Calculated properties

Crystal	Space group	Case	Functional	Remark	Result	expt.
ZnGeN2	P-6m2	at a pressure of 1 GPa	PBE+D3(BJ)	-	a 3.295 Å; ρ 5.534 g/cm³; mean NN distance 1.902 Å; min. Ge–1NN distance 1.902 Å; longest Ge bond length in the first coordination shell 1.902 Å; volumetric change -1.772 %	-
In2Ga4AlN7	Imm2	-	PBEsol	-	hole effective mass (harmonic mean over directions) 0.374 m_e	-
Hf3Zr3Al6C10	P3m1	+4.5% biaxial strain in the (11-20) plane, other dimensions held	PBE	-	average DOS within approximately ±0.4 eV of the Fermi level 0.100 states/eV per atom; strain-induced change in total energy 65.55 meV atom⁻¹; ⟨σ∥⟩ (tension positive) 17.38 GPa	-
FeCo2Ni	P4/mmm	-	MACE-MPA-0 (machine-learned potential)	-	K0 175 GPa	-
half-Heusler TiFeSb	-	-	LDA	-	volume per atom 16.2 Å^3/atom	-
VSnTe4	P2/m	-	PBE	-	net magnetization 0.18 μ_B/atom	-
ordered CdSe0.625Te0.375	P3m1	-3% (0001) biaxial strain, out-of-plane dimension fixed	PBEsol	-	mean NN distance 2.629 Å; min. Te–1NN distance 2.721 Å; longest Te bond length in the first coordination shell 2.760 Å	-
Ta5NbN6	R3	-	PBEsol	-	a 5.421 Å; c-axis length 18.13 Å; ρ 11.68 g/cm³; mean NN distance 1.970 Å; min. N–1NN distance 1.967 Å; longest N bond length in the first coordination shell 2.117 Å	-
MnGeN2	P3m1	-	PBEsol	not the ground state	average DOS within approximately ±0.2 eV of the Fermi level 0.498 states/eV per atom; Fermi velocity averaged over the Fermi surface 2.625 10⁵ m/s; spin polarisation in the vicinity of the Fermi level -43.55 %; maximum local spin moment 2.266 μ_B	MnGeN2 (Pna21): ordered moment = 3.5 μB (for Mn, 298 K)
Cu3AuCl4	I4/mmm	-	GFN1-xTB (tight binding)	-	K0 79 GPa	-
GeSb2Se4	I-4m2	-	r2SCAN	-	enthalpy of formation -0.15 eV per atom	-
CsCl-type LaZn	-	-3% biaxial strain parallel to (111)	PET-OMAD-S (machine-learned potential)	-	lowest zone-centre optic mode frequency (negative when imaginary) 110.4 cm^-1	-